{"compound": "Sr6AlSb2(10-10)", "space_group": "P-62m", "system": "film thickness 7.5 Å", "method": "GGA-PBEsol", "mean nearest-neighbour distance [Å]": 3.253, "distance between the top and bottom atomic planes of the slab [Å]": 6.169, "shortest interatomic distance [Å]": 3.212}
{"compound": "NiCd3(1 1 1)", "space_group": "Pm-3m", "system": "film thickness 7.1 Å", "method": "r²SCAN", "mean nearest-neighbour distance [Å]": 2.800, "distance between the top and bottom atomic planes of the slab [Å]": 5.100, "shortest interatomic distance [Å]": 2.673}
{"compound": "TeSe2", "space_group": "R-3m", "system": "sheet, 2 layers", "method": "HSE06+D3", "mean nearest-neighbour distance [Å]": 2.790, "thickness excluding van der Waals radii [Å]": 9.572, "average interlayer spacing [Å]": 6.296}
{"compound": "CaAu2AgAl2", "space_group": "P-3m1", "system": "(11-20) surface, 4.4 Å film", "method": "r²SCAN", "mean nearest-neighbour distance [Å]": 2.681, "distance between the top and bottom atomic planes of the slab [Å]": 2.682, "shortest interatomic distance [Å]": 2.551}
{"compound": "beta-B2O3", "space_group": "Cmc21", "system": "(010) surface, 4.6 Å film", "method": "GGA-PBEsol", "mean nearest-neighbour distance [Å]": 1.376, "distance between the top and bottom atomic planes of the slab [Å]": 3.296, "shortest interatomic distance [Å]": 1.342}
{"compound": "InAlCl6", "space_group": "C2", "system": "isolated sheet, 4-layer", "method": "HSE06+D3", "mean nearest-neighbour distance [Å]": 2.354, "thickness excluding van der Waals radii [Å]": 20.89, "average interlayer spacing [Å]": 6.048}
{"compound": "Ta7Mo(11-20)", "space_group": "R-3m", "system": "film thickness 9.2 Å", "method": "r²SCAN", "mean nearest-neighbour distance [Å]": 2.716, "distance between the top and bottom atomic planes of the slab [Å]": 6.835, "shortest interatomic distance [Å]": 2.679}
{"compound": "Mg2PtPd3(1 0 0)", "space_group": "Cmmm", "system": "film thickness 6.0 Å", "method": "r²SCAN", "mean nearest-neighbour distance [Å]": 2.706, "distance between the top and bottom atomic planes of the slab [Å]": 4.082, "shortest interatomic distance [Å]": 2.673}
{"compound": "MgSO4(1 1 0)", "space_group": "I41/amd", "system": "film thickness 4.7 Å", "method": "HSE", "mean nearest-neighbour distance [Å]": 1.575, "distance between the top and bottom atomic planes of the slab [Å]": 4.149, "shortest interatomic distance [Å]": 1.461}
{"compound": "NaPdO6I(11-20)", "space_group": "P312", "system": "film thickness 7.7 Å", "method": "r²SCAN", "mean nearest-neighbour distance [Å]": 1.914, "distance between the top and bottom atomic planes of the slab [Å]": 7.357, "shortest interatomic distance [Å]": 1.780}
{"compound": "YSc2Ir3(1 1 0)", "space_group": "P4/mmm", "system": "film thickness 9.1 Å", "method": "r²SCAN", "mean nearest-neighbour distance [Å]": 2.748, "distance between the top and bottom atomic planes of the slab [Å]": 7.494, "shortest interatomic distance [Å]": 2.668}
{"compound": "TaRh3(0001)", "space_group": "P63/mmc", "system": "film thickness 8.8 Å", "method": "r²SCAN", "mean nearest-neighbour distance [Å]": 2.620, "distance between the top and bottom atomic planes of the slab [Å]": 6.570, "shortest interatomic distance [Å]": 2.595}
{"compound": "Ga5PSb4(1 0 0)", "space_group": "Imm2", "system": "film thickness 8.5 Å", "method": "HSE", "mean nearest-neighbour distance [Å]": 2.527, "distance between the top and bottom atomic planes of the slab [Å]": 7.110, "shortest interatomic distance [Å]": 2.330}
{"compound": "CsRhSe2(11-20)", "space_group": "P-3m1", "system": "film thickness 5.8 Å", "method": "r²SCAN", "mean nearest-neighbour distance [Å]": 2.687, "distance between the top and bottom atomic planes of the slab [Å]": 5.404, "shortest interatomic distance [Å]": 2.394}
{"compound": "Sr2P2O7(1 1 0)", "space_group": "C2/m", "system": "film thickness 5.7 Å", "method": "HSE", "mean nearest-neighbour distance [Å]": 1.686, "distance between the top and bottom atomic planes of the slab [Å]": 4.044, "shortest interatomic distance [Å]": 1.511}
{"compound": "CdCl2", "space_group": "R-3m", "system": "isolated sheet, 1 monolayer", "method": "r2SCAN+D3(BJ)", "mean nearest-neighbour distance [Å]": 2.645, "thickness excluding van der Waals radii [Å]": 2.907, "lattice parameter a [Å]": 3.828}